DFT results

Compound, Space group, Theory, Vibrational free energy (50 K) [meV/atom], Vibrational free energy (100 K) [meV/atom], Vibrational free energy (200 K) [meV/atom], Vibrational free energy (298 K) [meV/atom], Vibrational free energy (600 K) [meV/atom], Vibrational free energy (1000 K) [meV/atom]
CeHf7O16, P-1, r2SCAN meta-GGA, 66, 64, 55, 39, -48, -218